Simulation summary

With r²SCAN, we obtain for Be on Ga's site next to C on O's site in beta-Ga2O3 (space group C2/m) (in its lowest form at each charge) (remark: the pair may not be bound; not checked against measurements) a relaxation volume (charge -1, Fermi level at the valence band top) of -0.7 Å³, a relaxation volume (charge -1, Fermi level at the conduction band bottom) of -7.9 Å³, a slope of the formation energy with tensile biaxial strain in the (001) plane (charge -1, Fermi level at the valence band top) of -155 meV/% and a slope of the formation energy with tensile strain under uniaxial stress along [100] (charge -1, Fermi level at the valence band top) of -81 meV/%.
With r²SCAN, we obtain for vacancy-assisted Pt migration in WC (space group P-6m2, hexagonal) (substituting for W, as a complex with a vacant W site) a Bader charge of Pt (in the lowest state) of 0.10 e, a magnetic moment of Pt (in the lowest state) of 0 μB, a relaxation volume (in the lowest state) of -1.5 Å³ and a shortest Pt-C distance (in the lowest state) of 2.17 Å.
With r²SCAN ΔSCF on r²SCAN+rVV10 geometries, we obtain for a surface Al atom (bonded to 3 N, and to C of the adsorbate; 1.8 Å below the adsorbate-free surface's top heavy atom) beside reacted GaMe3 (split into C2H6Ga (on Al and F) and CH3 (on Al)) on partially F-terminated AlN(0001) (three F to every four top Al atoms) (coverage 1.00 × 10¹⁴ cm⁻²) (remark: its lab check passed, but had no case like this; the slab has an unscreened polarization field; other products may be lower) a final-state (screening) part of the Al 2p3/2 shift (relative to the substrate's own line) of 0.09 eV.
Calculations on the S-B pair (SGe–BGe) in diamond-cubic Ge (at the measured lattice, charge 0, spin 1/2, about Cs symmetry, nucleus: Ge with 4 Ge at 2.42 to 2.44 Å, 2.42 Å from the atom with the most spin) with r²SCAN on HSE06 geometries yield a net spin on the atom (in its Voronoi cell) of 0.046 electrons.
Calculations on gaseous Rh(OH)3 with ωB97X-D3(BJ) yield a dipole moment of 3.78 D.
Calculations on ferroelectric orthorhombic (Pca2_1) Hf₀.₅Zr₀.₅O₂(111) sandwiched between short-circuited Ir(111) electrodes (6 cation planes thick, ordered alloy, fcc Ir strained to fit the film, abrupt single-domain model, polarization counted from cubic fluorite, with 1/2 N added for each outermost cation at its top interface, polarized away from the top interface, at the interface that the polarization points away from) with r²SCAN+rVV10 (remark: not checked against measurements) yield a distance from the film's outermost cations to the electrode's first plane of 3.33 Å, a buckling of the electrode's first plane of 0.41 Å, a Bader charge of the nearer half of the electrode of 3.96 e/nm², a mean Bader charge of the film's outermost N of -0.88 e, a mean Bader charge of the film's outermost O of -1.22 e and a greatest height of the film's N beyond its outermost cations of 2.22 Å.
With HSE06 on r²SCAN geometries, we obtain for BAs (space group F-43m) doped with Ge to 1.1×10²¹ cm⁻³ (3.12% substitution of B) (periodically doped with neutral impurities, r2SCAN cell parameters from before doping, excluding SOC) (remark: not checked against measurements) a Fermi level above the conduction band edge of 0.284 eV.
Calculations on the Cu-Sc pair (Cuᵢ–Sc_{Hf}) in monoclinic HfO₂ (global-minimum configuration found for each charge state) with HSE (remark: the supercell may bias an open shell's anisotropy; not checked against measurements) yield a lowest principal value of the elastic dipole (positive if it expands the crystal) (charge +1, Fermi level at the valence band top) of 0.7 eV, a middle principal value of the elastic dipole (positive if it expands the crystal) (charge +1, Fermi level at the valence band top) of 6.8 eV and a highest principal value of the elastic dipole (positive if it expands the crystal) (charge +1, Fermi level at the valence band top) of 12.1 eV.
Calculations on atomic Ir adsorbed on Al/Ir-terminated IrAl(110) precovered with 6.8 Al(CH3) per nm² (1.02 nm² surface supercell) with r²SCAN+rVV10//rev-vdW-DF2 (remark: the same calculation in rev-vdW-DF2 missed its lab check on clean surfaces; the layer rearranges into a higher form than its reference, and a lower one may exist) yield a formation energy (against Ir(s)) of -0.27 eV and a change in adsorption energy from the clean surface (positive if weaker) of -2.09 eV.
Calculations on a normal Ge-O bond close to the Ge(001)/HfO₂ interface (0.0 Å into the Ge from interface 1, the upper (001) face of Ge against HfO2, total charge 0, reaction: Ge-O + H2 → Ge-H + H-O) with r²SCAN+rVV10 (remark: one path at one site in one model; the bonds that change differ from those named; an end point may not be fully relaxed; not checked against measurements) yield a forward barrier of 1.75 eV, a reverse barrier of 1.62 eV and a reaction energy (final less initial state) of 0.14 eV.
With GGA-PBEsol, we obtain for randomly placed Cu atoms on W sites in W (space group Im-3m, cubic) (concentration of 6.0 per 100 host sites) a density of states at the Fermi level of 0.48 states/(eV atom).
With HSE, we obtain for Cu on Hf's site in HfSiO4 (space group I41/amd) (net spin 1 μB at charge -2 and 0 μB at charge -3) (remark: such barriers missed their lab check, and real ones can be far lower) a classical capture barrier from the configuration-coordinate curves (electron capture at charge -2) of 0.26 eV and a Marcus capture barrier (electron capture at charge -2) of 0.23 eV.
Calculations on F-substituted 2H-MoTe₂ (P63/mmc, 1% of Te replaced, N_F = 2.6×10²⁰ cm⁻³) (layered bulk, q = 0 dopants in a periodic supercell, cell fixed at the host r2SCAN+rVV10 lattice, dopant site m, spin-orbit coupling not included) with r²SCAN on r²SCAN+rVV10 geometries (remark: not checked against measurements; another form is close in energy, and other methods may prefer it) yield a share of the conduction band edge on F of 0.3 % and a spin splitting of the conduction band edge (minority minus majority) of -0.001 eV.
Calculations on the reaction SiH2Cl* → SiH2* + Cl* (decomposition of an adsorbed fragment; the group's Cl moves to a surface Si atom that is three or more bonds from its site, and its Si atom bonds to a surface Si atom that is two bonds from its site) at the two atoms of one dimer (Si-SiH2Cl and Si-Cl) on otherwise clean Si0.5Ge0.5(001)-2×1, strained to the lattice of Si (−2.0%) (2.36 nm² cell) with RPBE//r²SCAN+rVV10 (remark: r2SCAN+rVV10 missed its lab check on barriers; a state with two lone dangling bonds may have a lower, spin-polarized form; one random arrangement of the alloy; the reference surface relaxed to a lower form) yield an activation barrier of 0.75 eV and a reverse barrier of 1.04 eV.
With DD-r²SCAN, we obtain for a Ni substitutional on Mg (NiMg) in periclase (MgO) (total magnetic moment 0 μB for q = +2 and 1 μB for q = +1) a transition level above valence band (+2/+1) of 1.03 eV and a transition level below conduction band (+2/+1) of 7.59 eV.
With r²SCAN-D4/SMD//B3LYP-D4 with no outer waters, we obtain for the aqueous equilibrium [Sn(C2H4NO2)(H2O)2]⁺ + C2H4NO2⁻ ⇌ [Sn(C2H4NO2)2] + 2 H2O (ligand, in any protonation state: glycinate) (remark: the same calculation in ωB97M-V/SMD missed its lab check; the method's mean absolute error on like measurements is 10.1 log units) a log10 of the binding constant at 25 °C of 14.3.
Calculations on silicon-doped Hf₀.₂₅Zr₀.₇₅O₂, antipolar orthorhombic phase (Pbca), dopant concentration 3.12% of cation sites (zero stress, one Zr₂₄Hf₇SiO₆₄ special quasirandom structure (SQS)) with r²SCAN+rVV10 yield an effective coordination number of Si of 4.7, a mean bond length of Si of 1.768 Å, an effective coordination number of Zr of 6.8, a mean bond length of Zr of 2.145 Å, an effective coordination number of Hf of 6.8 and a mean bond length of Hf of 2.137 Å.
With HSE, we obtain for the Ti-C pair (TiZr–CO) in monoclinic ZrO₂ (space group P2₁/c, monoclinic) (global-minimum configuration found for each charge state) (remark: not checked against measurements) a relaxation volume (charge +2, Fermi level at the valence band top) of -2.6 Å³, a relaxation volume (charge +2, Fermi level at the conduction band bottom) of -3.8 Å³, a slope of the formation energy with tensile biaxial strain in the (001) plane (charge +2, Fermi level at the valence band top) of 83 meV/% and a slope of the formation energy with tensile strain under uniaxial stress along [100] (charge +2, Fermi level at the valence band top) of 14 meV/%.
With LAK on r²SCAN geometries, we obtain for an O atom (bonded to 3 In and 1 Ga; 3.43 Å from the defect) at an O vacancy holding one H (charge -1; as H on metal; the missing O was bonded to 2 In and 2 Ga; nearest metals In at 1.6 Å, In at 2.0 Å, Ga at 2.2 Å, Ga at 3.0 Å and Ga at 3.3 Å) in a-InGaO (In:Ga = 2:1) (remark: such values missed their lab check; a learned potential made the glass; it may ionize in a larger cell; metals trap two of the electrons, and in HSE06 such forms are almost never as stable as charge +1; includes a lasting rearrangement of the glass) a quadrupole coupling C_Q of ¹⁷O of -1.89 MHz.
With G0W0@ωB97X-D3(BJ)//ωB97X-D3(BJ), we obtain for gaseous PtCl2(PMe3) (name: dichloro(trimethylphosphine)platinum) (remark: not checked against measurements) a binding energy of occupied level 19 (counted from the highest, with levels of like energy grouped) of 23.5 eV, a binding energy of occupied level 20 (counted from the highest, with levels of like energy grouped) of 23.5 eV and a binding energy of occupied level 21 (counted from the highest, with levels of like energy grouped) of 25.7 eV.
Calculations on F_O in low-density a-InGaZnO₄ (5.24 g/cm³) (+1 charge state, F as fluoride coordinated to three In atoms at 2.17, 2.28 and 2.37 Å) with r²SCAN (remark: a learned potential made the glass; it settled at another place or with other bonds) yield a highest harmonic wavenumber of the defect's atoms, with the host held of 371 cm-1 and a Bader charge of that F of -0.82 e.
With PBEsol (partly with r²SCAN force constants) + T-matrix and Boltzmann transport, we obtain for a Ni substitutional on Si (NiSi) in 4H-SiC (4H, Si(h) site, charge state -2, 2 unpaired electrons, free-carrier scattering neglected, defect concentration 1×10²⁰ cm⁻³) (remark: the same calculation in r2SCAN missed its lab check on dopants that give free carriers; the defect's scattering is probably a little low; leaves out scattering by the defect's spin or reorientation; from a small supercell, whose images affect the defect strongly; the force constants are rough; sensitive to a small gap between the defect's levels) a mean phonon-defect scattering rate (2 THz) of 1000 ns⁻¹, a mean phonon-defect scattering rate (3 THz) of 120 ns⁻¹, a mean phonon-defect scattering rate (4 THz) of 130 ns⁻¹, a mean phonon-defect scattering rate (6 THz) of 230 ns⁻¹, a mean phonon-defect scattering rate (8 THz) of 150 ns⁻¹ and a mean phonon-defect scattering rate (12 THz) of 110 ns⁻¹.
Calculations on strontium and germanium co-doped GaN, hexagonal BN-like polymorph with planarity enforced, 16.7% and 16.7% of cation sites respectively (zero stress, one Ga₃₂Sr₈Ge₈N₄₈ special quasirandom structure (SQS)) with LDA (remark: not checked against measurements) yield a lattice constant a of 3.439 Å and a lattice constant c of 4.751 Å.
With RPBE on r²SCAN geometries, we obtain for Mnᵢ diffusion in Zr (space group P6₃/mmc, hexagonal) (remark: not checked against measurements) a solution energy at the highest saddle (against bulk Mn) of 1.57 eV.